With PBEsol, we obtain for Tc3Al [P63/mmc] a density ρ of 9.44 g/cc and a density of states at the Fermi level of 1.08 per eV per atom.
Calculations on CaNiZnSi [Cmcm] with r2SCAN yield a density ρ of 4.54 g/cc, a decomposition energy ΔEd (compound minus competing phases) of 21 meV per atom, an atomization energy per atom of 3.73 eV per atom and a density of states at the Fermi level of 0.56 per eV per atom.
With r2SCAN, we obtain for KCaH3 [Pm-3m] a density ρ of 1.55 g/cc, a decomposition energy ΔEd (compound minus competing phases) of 37 meV per atom and an atomization energy per atom of 2.47 eV per atom.
With r2SCAN, we obtain for ScMoC2 [Cmcm] a density ρ of 6.09 g/cc, a decomposition energy ΔEd (compound minus competing phases) of -44 meV per atom, an atomization energy per atom of 6.72 eV per atom and a density of states at the Fermi level of 0.17 per eV per atom.
Calculations on Hg2HfCl6 [P-1] with rev-vdW-DF2 yield a density ρ of 5.61 g/cc.
Calculations on Li3AlAs2 [Ibam] with r2SCAN yield a density ρ of 3.07 g/cc, a decomposition energy ΔEd (compound minus competing phases) of -6 meV per atom and an atomization energy per atom of 3.11 eV per atom. Measurements on Li3AlAs2 (orthorhombic CaF2 superstructure, Ibca) find a density of 2.99 g/cm³ (pycnometry).
With r2SCAN, we obtain for Ga6Ge2SiS3 [Pna21] a density ρ of 4.35 g/cc, a decomposition energy ΔEd (compound minus competing phases) of 34 meV per atom and an atomization energy per atom of 3.55 eV per atom.
Calculations on LiLaI4 [I41/a] with r²SCAN+rVV10 yield a density ρ of 4.91 g/cc, a decomposition energy ΔEd (compound minus competing phases) of 39 meV per atom and an atomization energy per atom of 3.54 eV per atom.
Calculations on Ba3Hg2O5 [P-3m1] with r²SCAN+rVV10 yield a density ρ of 6.53 g/cc, a decomposition energy ΔEd (compound minus competing phases) of 5 meV per atom and an atomization energy per atom of 4.24 eV per atom.
With optB86b-vdW, we obtain for Al2Te5 [C2/m] a density ρ of 5.12 g/cc and a decomposition energy ΔEd (compound minus competing phases) of -12 meV per atom.
Calculations on silver(III) oxide [Fdd2] with r2SCAN yield a density ρ of 7.00 g/cc, a decomposition energy ΔEd (compound minus competing phases) of 86 meV per atom and an atomization energy per atom of 2.90 eV per atom. As measured, it has a density of 7.084 g/cm³.
Calculations on Ti4Mo3Zn [Im-3m] with PBE yield a density ρ of 7.19 g/cc, a decomposition energy ΔEd (compound minus competing phases) of 35 meV per atom, an atomization energy per atom of 5.24 eV per atom and a density of states at the Fermi level of 1.18 per eV per atom.